{"compound": "monoclinic HfO2", "space_group": "P21/c", "system": "Y on Hf's site next to interstitial H, net spin 1 μB at charge -1 and 0 μB at charge -2, in a metastable form at charge -1", "method": "HSE06", "remark": "one charge is never the lowest (negative U); the pair isn't bound at some charges; such energies were too low in their lab check", "vertical emission energy if radiative (electron capture at charge -1) [eV]": 0.84, "vertical photoionization energy (electron release from charge -2) [eV]": 4.57}